Y8As3PS3 (R-3m, rhombohedral), neutral antisite P on the S sublattice, 30-atom cell | LDA | DOS within ~0.4 eV of EF 0.370 states/eV per atom
V3O7 (vanadium oxide) (Pmmn, orthorhombic), N-on-O substitution (site 1 of 3), 1 in 28 | r2SCAN+rVV10 | total spin magnetic moment of the cell 3 Bohr magnetons | max. atomic spin moment ms 0.632 Bohr magnetons
Co14AgRh (Cm) | MACE-MPA-0 (machine-learned potential) | average volume per atom 11.6 Å³/atom
TiPdNiAu intermetallic, (100) thin film, about 8 Å thick, with Cu for the outermost Au | r2SCAN (remark: doubtful: the cells may be in different spin or electronic states, so their differences needn't come from the stated change) | work function Φ 4.25 eV
V2AlC MAX phase | r2SCAN | DOS within ~0.4 eV of EF 0.526 states/eV per atom
MgTe (magnesium telluride) (Imm2, orthorhombic), neutral O at an interstitial site, under +0.5% of biaxial strain in the (110) plane, 32-atom cell, Mg-rich | SevenNet-l3i5 (machine-learned potential) | formation enthalpy -2.68 eV
Tl2ZrBr6 (thallium zirconium bromide) (R-3, rhombohedral) | LDA | orientationally averaged effective hole mass (harmonic average) 1.277 mₑ
BaSr2Ga2Si2 (barium strontium gallium silicide), (010) thin film, about 12 Å thick (on the ordered crystal's own axes), with Ca for the outermost Ba | rev-vdW-DF2 | calculated energy band gap 0.00 eV
YSc2Al2N5 (yttrium scandium aluminum nitride) (C2/m, monoclinic) | PBEsol | average volume per atom 10.8 Å³/atom
ordered Al0.5Ga1.5Te5 (P1, triclinic) | r2SCAN0 | calculated energy band gap 1.70 eV
Cd7S4Se2Te (R3m, rhombohedral), neutral antisite S on the Se sublattice (site 2 of 2), 42-atom cell, from the pure elements | SOGGA (remark: doubtful: it includes the strain energy of another functional's geometry) | formation enthalpy -0.05 eV
HfNb2TiO8 (Pmm2), neutral Nb vacancy (site 1 of 2), 24-atom cell | r2SCAN | average outward displacement of the defect's nearest neighbors 0.153 Å | largest displacement magnitude among host-lattice atoms 0.394 Å
Ca3Zn4 intermetallic (Immm, orthorhombic), (010)-oriented surface, 8.8 Å film | r2SCAN | surface energy γ 0.88 J/m²
Cs6AlSb3 (P21/m), Ge substituting for Sb (8-fold site), 1 in 12 | PBEsol | total spin magnetic moment of the cell 1 Bohr magnetons | max. atomic spin moment ms 0.243 Bohr magnetons
LaYAuZn intermetallic (F-43m, cubic), Cu-on-Au substitution, 1 in 8 | r2SCAN+SOC | DOS within ~0.4 eV of EF 0.791 states/eV per atom
Mg3MnO4 (magnesium manganese oxide) (Pmmm, orthorhombic), F-on-O substitution (site 1 of 3), 1 in 16 | HSE06 | calculated max. energy gap near EF 3.155 eV | calculated energy gap between occupied and unoccupied states 0.000 eV
Ni8Au intermetallic (I4/mmm, tetragonal) | r2SCAN | a-axis lattice constant 7.583 Å | length of lattice vector c 3.549 Å
chalcopyrite CuAlSe2, Ag-on-Cu substitution, 10% Ag | HSE06 | a-axis lattice constant 5.668 Å | length of lattice vector c 11.06 Å | ⟨dNN⟩ (dopant site, 4-fold coordination) 2.616 Å | atomic volume change ΔΩ/Ω0 1.240 %
MgMnC2O6 (R-3), S substituting for O, 1 in 18 | r2SCAN | calculated max. energy gap near EF 2.768 eV | calculated energy gap between occupied and unoccupied states 2.768 eV
Pd2Ni3 (R-3m), (10-11) surface, 9.0 Å film | vdW-DF2 | DOS within ~0.2 eV of EF 1.615 states/eV per atom | electron spin polarization in an energy window around EF -59.35 % | max. atomic spin moment ms 0.746 Bohr magnetons
BaAl2Te4 (barium aluminum telluride) (P4/nbm, tetragonal), (101)-oriented surface, 10.5 Å film | HISS (remark: doubtful: the cells may differ in a second way, such as a distortion that only some of them made, so their differences needn't come from the stated change) | valence band maximum below the vacuum level 5.99 eV
Zr4PtGa intermetallic (I422, tetragonal), (100)-oriented surface, 6.7 Å film | rev-vdW-DF2 | DOS within ~0.2 eV of EF 0.963 states/eV per atom
LaRhGe (I41md), (110) surface, 4.6 Å film | HSE06 (remark: doubtful: it includes the strain energy of another functional's geometry) | surface energy γ 1.06 J/m²
K2SnSe3 (potassium tin selenide) (P-1, triclinic), neutral native Sn interstitial, 36-atom cell | N12-SX | calculated max. energy gap near EF 1.976 eV | calculated energy gap between occupied and unoccupied states 1.976 eV